DFT results

a regular Si-Si bond with added H and F near the interface of SiO2 on Si(001) (model 2), 1.9 Å into the Si from interface 1
functional: HSE06
remark: one site in one model; shallow levels aren't counted
stable charge state throughout the Si band gap: 0.00 e

V_O near the HfSiO4/Si(001) interface, 4.4 Angstrom into the amorphous HfSiO4 layer from interface 2, the lower Si(001) surface facing HfSiO4, site bonded to 1 Hf + 2 Si
functional: r2SCAN
remark: one site in one model; shallow levels aren't counted; includes a wider rearrangement of the stack
stable charge state throughout the Si band gap: 0.00 e

Si4O5N2 on (001)-oriented Si, Si dangling bond (backed by three Si, a model of the Pb1 centre) with As in place of the Si near the interface, 1.1 Å deep in Si, measured from interface 2
functional: HSE06
remark: one site in one model; shallow levels aren't counted
stable charge state throughout the Si band gap: 0.00 e

(V_O + 2F) defect near the interface of Al2O3 with the Si(001) substrate, located 0.2 Å into the amorphous Al2O3 film from interface 1, the upper (001) silicon surface
functional: HSE06
remark: one site in one model; shallow levels aren't counted
stable charge state throughout the Si band gap: 0.00 e

O vacancy near the interface of Hf0.5Zr0.5O2/SiO2 on Si(001), 4.6 Å into the amorphous Hf0.5Zr0.5O2 from interface 2, the first interface of SiO2 with Hf0.5Zr0.5O2, at a site bonded to 2 Hf + 1 Zr
functional: r2SCAN
remark: one site in one model; shallow levels aren't counted; a lower structure may be missing
stable charge state throughout the Si band gap: 2 e

P substituting for the Si of a Si dangling bond back-bonded to two N and one O, near the Si2N2O/Si(001) interface, 3.4 Å from interface 2 on the amorphous Si2N2O side
functional: r2SCAN
remark: one site in one model; shallow levels aren't counted
stable charge state throughout the Si band gap: 0.00 e

complex of S with a Si dangling bond (three Si neighbors) in the vicinity of the Si(001)/HfO2 interface, 0.6 Å deep in Si, interface 1, top HfO2/Si(001) interface
functional: HISS
remark: one site in one model; shallow levels aren't counted; a lower structure may be missing; the passivant also bonds to other atoms; the defect moves or rebonds away from this site
stable charge state throughout the Si band gap: 0.00 e